Computed values

According to GGA-PBE, PtCoSi₂ (#26) has a formation energy of -0.64 eV/atom.
According to PET-OMat-S (machine-learned potential), Hf₂NbNiSi₄ (#6) has a formation energy of -0.53 eV/atom.
According to PET-MAD-S 1.6 (machine-learned potential), Ti₂Ta₂Si₃Ge (#6) has a formation energy of -0.38 eV/atom.
At the DFT-LDA level, B₂AsSb (#160) shows a formation energy of 0.25 eV/atom.